Calculated properties

Compound; Symmetry; Method; Mean atomic volume of the structure optimised with a machine-learned potential and not with DFT [Å^3/atom]; ΔEf with both energy and relaxation from an ML potential instead of DFT [eV per atom]; Machine-learned force field energy above the hull of competing phases (MLFF-optimised geometry, not optimised by DFT) [meV per atom]
SiPN3; P21; a learned potential, on a structure that the potential relaxed and DFT didn't; 11.05; -0.745; 8